DFT results

[LDA] Ti₃C₂Si (P6₃/mmc, hexagonal), under biaxial strain of -3% in the (0001) plane: DOS within ~0.4 eV of E_F = 0.314 states/eV per atom